First-principles data

A Zn atom (bonded to 4 O and 1 H; to 4 O without the defect; 1.84 Å from the defect) at an O vacancy holding one H (charge -1; as H on metal; the missing O was bonded to 2 Ga and 2 Zn; nearest metals Zn at 1.3 Å, Zn at 1.6 Å, Ga at 2.3 Å, In at 2.8 Å and Ga at 3.2 Å) in amorphous InGaZnO<sub>4</sub> generated with a cooling rate of 3 K/ps was studied in r2SCAN meta-GGA (remark: not checked against measurements; a learned potential made the glass; it may ionize in a larger cell; metals trap two of the electrons, and in HSE06 such forms are almost never as stable as charge +1; without the cell's charged background, about 0.2 eV higher per unit of positive charge; with the core hole its sign may differ), where its Zn 1s binding energy shift without final-state effects, relative to the Zn average in the defect-free film equals -0.02 eV and its ΔE<sub>B</sub>(Zn 1s, initial state) with respect to the same site in the defect-free cell equals 0.04 eV.
Within r2SCAN meta-GGA, a Zn atom (bonded to 4 O; 3.31 Å from the defect) at interstitial H (charge -1; as H on metal; nearest metals Zn at 1.6 Å, Zn at 2.7 Å, Zn at 2.8 Å, Zn at 3.0 Å and Zn at 3.2 Å) in amorphous gallium-zinc oxide (1:5 Ga:Zn) (remark: not checked against measurements; a learned potential made the glass; usually not the lowest form at this charge; includes a lasting rearrangement of the glass; without the cell's charged background, about 0.2 eV higher per unit of positive charge; with the core hole its sign may differ) is found to have a Zn 1s binding energy shift without final-state effects, relative to the Zn average in the defect-free film of -0.27 eV and a ΔE<sub>B</sub>(Zn 1s, initial state) with respect to the same site in the defect-free cell of 0.03 eV.
Within r2SCAN meta-GGA, a Zn atom (bonded to 4 O; 2.01 Å from the defect) at an O vacancy (charge +2; the missing O was bonded to 1 In and 3 Zn; nearest metals Zn at 2.0 Å, Zn at 2.2 Å, Zn at 2.5 Å, In at 2.6 Å and Zn at 3.4 Å) in amorphous In-Zn oxide (In:Zn = 1:1) (remark: not checked against measurements; a learned potential made the glass; without the cell's charged background, about 0.2 eV higher per unit of positive charge; with the core hole its sign may differ) is found to have a Zn 1s binding energy shift without final-state effects, relative to the Zn average in the defect-free film of 0.35 eV and a ΔE<sub>B</sub>(Zn 1s, initial state) with respect to the same site in the defect-free cell of 0.09 eV.
A Zn atom (bonded to 4 O; 2.91 Å from the defect) at an O vacancy holding one H (charge +1; as H on metal; the missing O was bonded to 2 Ga and 2 Zn; nearest metals Ga at 1.7 Å, Zn at 2.5 Å, Zn at 2.7 Å, Zn at 3.4 Å and Ga at 3.6 Å) in amorphous gallium-zinc oxide (1:2 Ga:Zn) was studied in r2SCAN meta-GGA (remark: not checked against measurements; a learned potential made the glass; includes a lasting rearrangement of the glass; without the cell's charged background, about 0.2 eV higher per unit of positive charge; with the core hole its sign may differ), where its Zn 1s binding energy shift without final-state effects, relative to the Zn average in the defect-free film equals 0.43 eV and its ΔE<sub>B</sub>(Zn 1s, initial state) with respect to the same site in the defect-free cell equals 0.40 eV.
Within r2SCAN meta-GGA, a Zn atom (with a share of the trapped electrons; neighbours O at 1.92 and 1.95 Å; nearest metal Ga at 2.45 Å; 1.55 Å from the defect) at an O vacancy (charge 0; the missing O was bonded to 1 In, 1 Ga and 1 Zn; nearest metals Zn at 1.5 Å, Ga at 1.7 Å, In at 2.1 Å, Ga at 2.9 Å and Zn at 3.5 Å) in amorphous In-Ga-Zn oxide (In:Ga:Zn = 2:1:1) (remark: not checked against measurements; a learned potential made the glass; with the core hole its sign may differ) is found to have a Zn 1s binding energy shift without final-state effects, relative to the Zn average in the defect-free film of 1.24 eV and a ΔE<sub>B</sub>(Zn 1s, initial state) with respect to the same site in the defect-free cell of 1.18 eV.
Within r2SCAN meta-GGA, a Zn atom (bonded to 4 O; to 5 O without the defect; 2.30 Å from the defect) at interstitial H (charge +1; as a hydroxyl; nearest metals Zn at 2.3 Å, Ga at 2.5 Å, Zn at 2.5 Å, In at 2.6 Å and Zn at 2.9 Å) in amorphous In-Ga-Zn-O (In:Ga:Zn = 1:1:4) (remark: not checked against measurements; a learned potential made the glass; includes a lasting rearrangement of the glass; without the cell's charged background, about 0.2 eV higher per unit of positive charge; with the core hole its sign may differ) is found to have a Zn 1s binding energy shift without final-state effects, relative to the Zn average in the defect-free film of 0.28 eV and a ΔE<sub>B</sub>(Zn 1s, initial state) with respect to the same site in the defect-free cell of 0.34 eV.
A Zn atom (bonded to 4 O; 3.74 Å from the defect) at an O vacancy (charge 0; the missing O was bonded to 2 In and 1 Zn; nearest metals In at 1.3 Å, In at 2.2 Å, Zn at 2.8 Å, Ga at 3.2 Å and In at 3.5 Å) in amorphous In-Ga-Zn oxide (In:Ga:Zn = 3:1:1) was studied in r2SCAN meta-GGA (remark: not checked against measurements; a learned potential made the glass; includes a lasting rearrangement of the glass; with the core hole its sign may differ), where its Zn 1s binding energy shift without final-state effects, relative to the Zn average in the defect-free film equals 0.04 eV and its ΔE<sub>B</sub>(Zn 1s, initial state) with respect to the same site in the defect-free cell equals 0.13 eV.
Within r2SCAN meta-GGA, a Zn atom (bonded to 4 O; 2.52 Å from the defect) at interstitial H (charge -1; as H on metal; nearest metals Ga at 1.6 Å, Ga at 2.4 Å, In at 2.4 Å, Zn at 2.5 Å and Zn at 3.2 Å) in amorphous In-Ga-Zn-O (In:Ga:Zn = 1:1:2) (remark: not checked against measurements; a learned potential made the glass; usually not the lowest form at this charge; without the cell's charged background, about 0.2 eV higher per unit of positive charge; with the core hole its sign may differ) is found to have a Zn 1s binding energy shift without final-state effects, relative to the Zn average in the defect-free film of -0.27 eV and a ΔE<sub>B</sub>(Zn 1s, initial state) with respect to the same site in the defect-free cell of -0.07 eV.
Within r2SCAN meta-GGA, a Zn atom (bonded to 4 O; 3.69 Å from the defect) at interstitial H (charge -1; as a hydroxyl; nearest metals Zn at 2.6 Å, In at 2.7 Å, In at 2.7 Å, Zn at 2.9 Å and In at 2.9 Å) in amorphous In-Ga-Zn oxide (In:Ga:Zn = 2:1:2) (remark: not checked against measurements; a learned potential made the glass; it may ionize in a larger cell; metals trap two of the electrons, and in HSE06 such forms are almost never as stable as charge +1; without the cell's charged background, about 0.2 eV higher per unit of positive charge; with the core hole its sign may differ) is found to have a Zn 1s binding energy shift without final-state effects, relative to the Zn average in the defect-free film of 0.01 eV and a ΔE<sub>B</sub>(Zn 1s, initial state) with respect to the same site in the defect-free cell of -0.02 eV.
A Zn atom (neighbours O at 1.86, 1.86 and 2.01 Å; nearest metal In at 3.02 Å; 2.51 Å from the defect) at an O vacancy (charge +2; the missing O was bonded to 3 In and 1 Zn; nearest metals In at 2.4 Å, In at 2.4 Å, In at 2.5 Å, Zn at 2.5 Å and Zn at 3.2 Å) in amorphous In-Ga-Zn-O (In:Ga:Zn = 4:1:1) was studied in r2SCAN meta-GGA (remark: not checked against measurements; a learned potential made the glass; without the cell's charged background, about 0.2 eV higher per unit of positive charge; with the core hole its sign may differ), where its Zn 1s binding energy shift without final-state effects, relative to the Zn average in the defect-free film equals 0.47 eV and its ΔE<sub>B</sub>(Zn 1s, initial state) with respect to the same site in the defect-free cell equals 0.85 eV.
A Zn atom (bonded to 4 O; 3.59 Å from the defect) at an O vacancy (charge 0; the missing O was bonded to 2 Ga and 1 Zn; nearest metals Ga at 1.4 Å, Zn at 1.8 Å, Ga at 2.1 Å, Ga at 3.3 Å and Zn at 3.3 Å) in amorphous gallium-zinc oxide (1:1 Ga:Zn) was studied in r2SCAN meta-GGA (remark: not checked against measurements; a learned potential made the glass; with the core hole its sign may differ), where its Zn 1s binding energy shift without final-state effects, relative to the Zn average in the defect-free film equals -0.28 eV and its ΔE<sub>B</sub>(Zn 1s, initial state) with respect to the same site in the defect-free cell equals 0.07 eV.
Within r2SCAN meta-GGA, a Zn atom (bonded to 5 O; to 6 O without the defect; 3.96 Å from the defect) at interstitial H (charge +1; as a hydroxyl; nearest metals In at 2.4 Å, In at 2.6 Å, Ga at 2.7 Å, In at 3.1 Å and In at 3.3 Å) in amorphous In-Ga-Zn-O (In:Ga:Zn = 2:2:1) (remark: not checked against measurements; a learned potential made the glass; includes a lasting rearrangement of the glass; without the cell's charged background, about 0.2 eV higher per unit of positive charge; with the core hole its sign may differ) is found to have a Zn 1s binding energy shift without final-state effects, relative to the Zn average in the defect-free film of 0.10 eV and a ΔE<sub>B</sub>(Zn 1s, initial state) with respect to the same site in the defect-free cell of 0.18 eV.
Within r2SCAN meta-GGA, a Zn atom (bonded to 5 O; 3.66 Å from the defect) at interstitial H (charge -1; as H on metal; nearest metals Zn at 1.6 Å, Zn at 1.7 Å, Ga at 2.3 Å, Zn at 2.8 Å and In at 3.1 Å) in amorphous In-Ga-Zn oxide (In:Ga:Zn = 1:3:6) (remark: not checked against measurements; a learned potential made the glass; usually not the lowest form at this charge; without the cell's charged background, about 0.2 eV higher per unit of positive charge; with the core hole its sign may differ) is found to have a Zn 1s binding energy shift without final-state effects, relative to the Zn average in the defect-free film of -0.32 eV and a ΔE<sub>B</sub>(Zn 1s, initial state) with respect to the same site in the defect-free cell of -0.04 eV.
A Zn atom (bonded to 4 O; 3.60 Å from the defect) at interstitial H (charge -1; as a hydroxyl; nearest metals Ga at 2.4 Å, Zn at 2.5 Å, Ga at 2.8 Å, Ga at 2.9 Å and In at 3.0 Å) in amorphous In-Ga-Zn-O (In:Ga:Zn = 4:2:3) was studied in r2SCAN meta-GGA (remark: not checked against measurements; a learned potential made the glass; it may ionize in a larger cell; metals trap two of the electrons, and in HSE06 such forms are almost never as stable as charge +1; includes a lasting rearrangement of the glass; without the cell's charged background, about 0.2 eV higher per unit of positive charge; with the core hole its sign may differ), where its Zn 1s binding energy shift without final-state effects, relative to the Zn average in the defect-free film equals -0.29 eV and its ΔE<sub>B</sub>(Zn 1s, initial state) with respect to the same site in the defect-free cell equals -0.09 eV.
Within r2SCAN meta-GGA, a Zn atom (bonded to 5 O; 3.70 Å from the defect) at interstitial H (charge -1; as H on metal; nearest metals In at 1.8 Å, Zn at 1.9 Å, In at 2.7 Å, Zn at 2.8 Å and Zn at 3.6 Å) in amorphous In-Ga-Zn-O (In:Ga:Zn = 5:1:3) (remark: not checked against measurements; a learned potential made the glass; usually not the lowest form at this charge; without the cell's charged background, about 0.2 eV higher per unit of positive charge; with the core hole its sign may differ) is found to have a Zn 1s binding energy shift without final-state effects, relative to the Zn average in the defect-free film of -0.31 eV and a ΔE<sub>B</sub>(Zn 1s, initial state) with respect to the same site in the defect-free cell of -0.20 eV.
Within r2SCAN meta-GGA, a Zn atom (neighbours O at 1.96, 1.99, 2.01 and 2.09 Å; nearest metal Zn at 3.03 Å) in amorphous indium-zinc oxide (1:2 In:Zn) (melt-quench model no. 1, without defects) (remark: not checked against measurements; a learned potential made the glass) is found to have a Zn 1s binding energy shift without final-state effects, relative to the Zn average in the defect-free film of 0.04 eV.
Within r2SCAN meta-GGA, a Zn atom (neighbours O at 1.93, 1.96 and 2.00 Å; H at 1.72 Å; nearest metal Zn at 2.65 Å; 1.72 Å from the defect) at interstitial H (charge -1; as H on metal; nearest metals Zn at 1.7 Å, Zn at 1.9 Å, Zn at 2.3 Å, Zn at 2.6 Å and Zn at 3.1 Å) in amorphous indium-zinc oxide (1:5 In:Zn) (remark: not checked against measurements; a learned potential made the glass; usually not the lowest form at this charge; without the cell's charged background, about 0.2 eV higher per unit of positive charge; with the core hole its sign may differ) is found to have a Zn 1s binding energy shift without final-state effects, relative to the Zn average in the defect-free film of 0.61 eV and a ΔE<sub>B</sub>(Zn 1s, initial state) with respect to the same site in the defect-free cell of 0.33 eV.
Within r2SCAN meta-GGA, a Zn atom (bonded to 4 O; 3.57 Å from the defect) at an O vacancy holding one H (charge -1; as H on metal; the missing O was bonded to 1 In and 3 Zn; nearest metals Zn at 2.0 Å, Zn at 2.1 Å, Zn at 2.4 Å, In at 2.5 Å and Zn at 3.1 Å) in amorphous In-Zn oxide (In:Zn = 1:3) (remark: not checked against measurements; a learned potential made the glass; it may ionize in a larger cell; metals trap two of the electrons, and in HSE06 such forms are almost never as stable as charge +1; includes a lasting rearrangement of the glass; without the cell's charged background, about 0.2 eV higher per unit of positive charge; with the core hole its sign may differ) is found to have a Zn 1s binding energy shift without final-state effects, relative to the Zn average in the defect-free film of 0.21 eV and a ΔE<sub>B</sub>(Zn 1s, initial state) with respect to the same site in the defect-free cell of 0.12 eV.
Within r2SCAN meta-GGA, a Zn atom (bonded to 5 O; 3.89 Å from the defect) at an O vacancy holding one H (charge -1; as H on metal; the missing O was bonded to 4 In; nearest metals In at 1.7 Å, In at 2.2 Å, In at 2.3 Å, In at 2.6 Å and In at 3.7 Å) in amorphous In-Ga-Zn-O (In:Ga:Zn = 5:1:6) (remark: not checked against measurements; a learned potential made the glass; it may ionize in a larger cell; metals trap two of the electrons, and in HSE06 such forms are almost never as stable as charge +1; without the cell's charged background, about 0.2 eV higher per unit of positive charge; with the core hole its sign may differ) is found to have a Zn 1s binding energy shift without final-state effects, relative to the Zn average in the defect-free film of -0.10 eV and a ΔE<sub>B</sub>(Zn 1s, initial state) with respect to the same site in the defect-free cell of 0.06 eV.